First-principles data

Within PBEsol on HSE06 geometries, the In_Hf-La_Hf complex in monoclinic HfO2 (charge -1, spin 1/2, about C1 symmetry, nucleus: Hf with 7 O at 2.03 to 2.31 Å, 2.16 Å from the atom with the most spin) (remark: this charge is never the stable one; the isotropic part lacks core polarization) is found to have an isotropic ¹⁷⁷Hf hyperfine coupling a of -3.87 MHz and an axial ¹⁷⁷Hf hyperfine coupling b (A∥ = a + 2b) of 1.91 MHz.
Within PBEsol on HSE06 geometries, Sc on Hf's site next to Si on Hf's site in HfZrO4 [Pc] (polar orthorhombic phase, Hf and Zr in alternate (001) planes, charge 0, spin 1/2, about C1 symmetry, nucleus: Hf with 7 O at 2.10 to 2.23 Å, 3.63 Å from the atom with the most spin) (remark: a lower, rearranged state exists; the isotropic part lacks core polarization) is found to have an isotropic ¹⁷⁷Hf hyperfine coupling a of -8.83 MHz and an axial ¹⁷⁷Hf hyperfine coupling b (A∥ = a + 2b) of 0.21 MHz.
Within r2SCAN on HSE06 geometries, the Hf_Al-Si_Al complex in corundum (Al2O3) (charge +1, spin 1/2, about C3 symmetry, nucleus: Hf with 6 O at 2.04 to 2.07 Å, part of the defect, 2.7 Å from the atom with the most spin) (remark: this charge is never the stable one; the isotropic part lacks core polarization) is found to have an isotropic ¹⁷⁷Hf hyperfine coupling a of -5.01 MHz and an axial ¹⁷⁷Hf hyperfine coupling b (A∥ = a + 2b) of 3.98 MHz.
Within r2SCAN on HSE06 geometries, the N_O-N_O complex in hafnon (HfSiO4) (charge +1, spin 1/2, about C1 symmetry, nucleus: Hf with 7 O at 2.09 to 2.28 Å and 1 N at 2.39 Å, 3.27 Å from the atom with the most spin) (remark: a lower, rearranged state exists; the isotropic part lacks core polarization) is found to have an isotropic ¹⁷⁷Hf hyperfine coupling a of 42.3 MHz and an axial ¹⁷⁷Hf hyperfine coupling b (A∥ = a + 2b) of 5.04 MHz.
Within r2SCAN on HSE06 geometries, the Hf_La-v_La complex in hexagonal La2O3 [P-3m1] (charge -1, spin 1/2, about C1 symmetry, nucleus: Hf with 6 O at 2.07 to 2.15 Å, part of the defect, 3.37 Å from the atom with the most spin) (remark: this charge is never the stable one; not fully relaxed; the isotropic part lacks core polarization) is found to have an isotropic ¹⁷⁷Hf hyperfine coupling a of -13.6 MHz and an axial ¹⁷⁷Hf hyperfine coupling b (A∥ = a + 2b) of 0.81 MHz.
The Hf_Ge-Hf_Ge complex in quartz-type GeO2 (charge +1, spin 1/2, about C1 symmetry, nucleus: Hf with 4 O at 1.91 to 2.09 Å, part of the defect, 2.09 Å from the atom with the most spin) was studied in DFT-HSE06 (remark: a lower, rearranged state exists; the isotropic part lacks core polarization), where its isotropic ¹⁷⁷Hf hyperfine coupling a equals -24.8 MHz and its axial ¹⁷⁷Hf hyperfine coupling b (A∥ = a + 2b) equals 3.96 MHz.
Within r2SCAN on HSE06 geometries, Hf on In's site next to a vacancy of In in bixbyite In2O3 [Ia-3] (charge -1, spin 1/2, on the In site with 6 O at a mean 2.18 Å and the In site with 6 O at a mean 2.19 Å, about C1 symmetry, nucleus: Hf with 6 O at 1.97 to 2.24 Å, part of the defect, 5.39 Å from the atom with the most spin) (remark: this charge is never the stable one; the isotropic part lacks core polarization) is found to have an isotropic ¹⁷⁷Hf hyperfine coupling a of -0.12 MHz and an axial ¹⁷⁷Hf hyperfine coupling b (A∥ = a + 2b) of 0.02 MHz.